Computed values

revPBE run on AuLi2Sb (F-43m, No. 216), +0.8% uniaxial strain along [111] finished: DOS near EF (about ±0.2 eV) = 0.073 states/eV per atom
revPBE run on InBP2 (P3m1, No. 156), +3% uniaxial strain along [0001] finished: DOS near EF (about ±0.2 eV) = 0.153 states/eV per atom, mean Fermi velocity ⟨vF⟩ = 3.667 10⁵ m/s, E_strained − E_unstrained = 11.19 meV atom⁻¹, uniaxial stress (+ tensile, − compressive) = 5.521 GPa
AM05 run on WO2 (P42/mnm), on the lattice of RuO2 finished: DOS near EF (about ±0.2 eV) = 0.726 states/eV per atom
PBE+D3(BJ) run on AlBi2Pd3I2 (I-4m2, No. 119), on the lattice of Pd3In2AlI2 finished: DOS near EF (about ±0.2 eV) = 0.369 states/eV per atom
DFT-LDA run on NbMoNi4Al2 (P4/mmm), +4.5% shear strain between [001] and [100] finished: DOS near EF (about ±0.2 eV) = 0.619 states/eV per atom
DFT-LDA run on GeSi2C3 (P3m1, No. 156) finished: DOS near EF (about ±0.2 eV) = 0.245 states/eV per atom
PW91 run on Al2Fe3Mo3 (R-3m, No. 166), on the lattice of Mo3Fe3Ga2 finished: DOS near EF (about ±0.2 eV) = 0.685 states/eV per atom, spin polarisation in the vicinity of the Fermi level = 7.64 %, highest spin magnetic moment among all atomic sites = 1.949 μB
DFT (PBE) run on Pt3Co3Fe2 (P-4m2, No. 115) finished: DOS near EF (about ±0.2 eV) = 0.826 states/eV per atom, spin polarisation in the vicinity of the Fermi level = -54.16 %, highest spin magnetic moment among all atomic sites = 3.003 μB